| compound | symmetry | system | functional | remark | result |
|---|---|---|---|---|---|
| As5 P1 Sc6 | C2/m | (010) face, thickness t = 5.7 Å | r2SCAN+D3(BJ) | - | electron work function 4.33 eV |
| Mo1 Nb2 Se8 Ta1 | Pmm2 | neutral Se vacancy (VSe) (site 1 of 4), 24-atom supercell | rev-vdW-DF2 | - | D(E) averaged from about 0.4 eV below to about 0.4 eV above EF 0.506 states/eV per atom |
| Na2 Pt1 S2 | Cmc2₁ | substitutional Cl impurity at the S site (ClS) (7-fold site), sublattice concentration 1/12 | AM05 | - | net magnetic moment of the simulation cell (spin only) 0.999 μB; largest local magnetic moment (spin contribution) 0.210 μB |
| N1 Sb1 Ti2 | P6₃/mmc | (101̄0) face, thickness t = 13.9 Å | DFT-r2SCAN | - | surface energy γ 1.98 J m-2 |
| Hf4 Se1 | - | (100)-oriented film, around 8 angstroms thick, outermost hafnium swapped out for zirconium | DFT-PBEsol | - | calculated energy band gap 0.00 eV |
| B1 Te4 Zr4 | C2/m | (010) face, thickness t = 5.6 Å | DFT-r2SCAN | - | D(E) averaged from about 0.2 eV below to about 0.2 eV above EF 0.361 states/eV per atom |
| Bi2 Ca1 Mn2 | P3̄m1 | substitutional Ag impurity at the Mn site (AgMn), sublattice concentration 1/12 | DFT (LDA) | doubtful: the moment doesn't fit the electron count, so bands are partly filled on this k-mesh | net magnetic moment of the simulation cell (spin only) 4.987 μB; largest local magnetic moment (spin contribution) 4.505 μB |
| C15 NbCo2 | Fd-3m | Cd substituting for Nb, 1 in 8 | PBEsol+DMFT | - | largest long-lived d-shell local moment in the paramagnetic state 0.379 μB; maximum instantaneous local moment of a d shell 1.768 μB |